## LaPdSn2 in Cmcm, r2SCAN-optimized geometry with lattice parameters a < c < b
HSE06 + Boltzmann transport with a constant mean free path results
remark: the same calculation in r2SCAN missed its lab check; a component's sign depends on the scattering that is assumed; so anisotropic that a polycrystal's value can lie far from the mean
ordinary weak-field Hall coefficient at 295 K (negative if electron-like) (field along a): 8.39 ×10⁻¹⁰ m³/C
ordinary weak-field Hall coefficient at 295 K (negative if electron-like) (field along b): 1.76 ×10⁻¹⁰ m³/C
ordinary weak-field Hall coefficient at 295 K (negative if electron-like) (field along c): -0.163 ×10⁻¹⁰ m³/C
ordinary weak-field Hall coefficient at 295 K (negative if electron-like) (averaged over directions): 3.33 ×10⁻¹⁰ m³/C

## gaseous FeCp(SiH3)(CO), name: carbonyl(cyclopentadienyl)(silyl)iron
PBE0-D3(BJ)//ωB97X-D3(BJ) results
remark: not checked against measurements
vertical ionization energy: 7.71 eV
vertical electron affinity: 1.15 eV
adiabatic electron affinity: 1.51 eV
anion vertical detachment energy: 1.68 eV

## CoHCl* dissociation to CoCl* + H* at the (0001) surface of cobalt
harmonic transition-state theory on optB88-vdW//rev-vdW-DF2 results
remark: the same calculation in rev-vdW-DF2 missed its lab check on barriers
log10 of the forward rate constant in s⁻¹ (200 °C): 11.2
log10 of the forward rate constant in s⁻¹ (300 °C): 11.6
log10 of the forward rate constant in s⁻¹ (400 °C): 11.8
log10 of the backward rate constant in s⁻¹ (300 °C, per site at unit coverages): 11.2

## bare Rh(111), O atom (bonded to 3 Rh of the surface) of reacted H2O2 (split into O (on Rh) and H2O (on Rh)), coverage 1.01 per nm²
PBEsol ΔSCF on r²SCAN+rVV10 geometries results
remark: other products may be lower
core-level O 1s binding energy (from the Fermi level, calibrated to one measured line): 530.37 eV

## initially bare NiAl(110), after adsorbing 26.0 H per nm², removal of one surface atom as AlH3(g), 0.92 nm² cell
r²SCAN+rVV10 results
remark: not checked against measurements; a rebuilt layer, which a real surface needn't reach; an upper bound
removal energy (at the easiest site found, with any ligands taken from the surface): 1.68 eV

## InGaZnO4 in P2/m, Ga on Zn's site next to N on O's site, Ga and Zn ordered in rows, charge 0, on the O site with 2 Ga at 1.89 to 1.90 Å and 2 Zn at 1.99 to 2.34 Å
DFT-r2SCAN results
Bader charge of O (mean over 2 atoms 3.5 Å from the defect's centre): -1.30 e
Bader charge of O (mean over 2 atoms 3.9 Å from the defect's centre): -1.31 e
Bader charge of O (one atom 4.0 Å from the defect's centre): -1.28 e
Bader charge of Zn (one atom 4.1 Å from the defect's centre): 1.33 e
Bader charge of O (mean over 2 atoms 4.5 Å from the defect's centre): -1.30 e

## Ir(111) slab with a p(2×2) array of O adatoms in threefold fcc positions (¼ monolayer), surface O atom (bonded to 2 Si of the adsorbate; 1.8 Å above the adsorbate-free surface's top heavy atom) beside reacted Si2Cl6 (split into Cl2Si (on Ir and O), Cl3OSi (with O from the slab, on Ir) and Cl (on Ir)), 0.98 nm⁻² coverage
r²SCAN on r²SCAN+rVV10 geometries results
remark: other products may be lower
Bader charge of O (ground state): -1.62 e
Bader charge of O (with the core hole, counting its charge): -0.94 e

## adsorbate-free W (110) facet, Si atom (in C3H9Si; bonded to 3 C, and to 3 W of the surface) of reacted SiHMe3 (split into C3H9Si (on W) and H (on W)), 0.88 nm⁻² coverage
RPBE ΔSCF on r²SCAN+rVV10 geometries results
remark: not checked against measurements; other products may be lower
core-level Si 2p3/2 binding-energy shift (relative to Si bonded to H and 3 C in gaseous SiHMe3, after adding the adsorbate-free surface's work function): -1.34 eV